{"formula": "Zr2Ir2SbAs", "sg": "P-4m2", "case": "compare: mixture", "xc": "RPBE against the same mixture relaxed again", "energy in RPBE above the mixture of its competing phases [meV per atom]": 19}
{"formula": "tetragonal Ti4VN4", "sg": "#87", "case": "compare: mixture", "xc": "RPBE against the same mixture relaxed again", "energy in RPBE above the mixture of its competing phases [meV per atom]": 28}
{"formula": "NbMo2N3", "sg": "Pmn21", "case": "compare: mixture", "xc": "RPBE against the same mixture relaxed again", "energy in RPBE above the mixture of its competing phases [meV per atom]": 55}
{"formula": "hexagonal CaCuBi", "sg": "#194", "case": "compare: mixture", "xc": "RPBE against the same mixture relaxed again", "energy in RPBE above the mixture of its competing phases [meV per atom]": 31}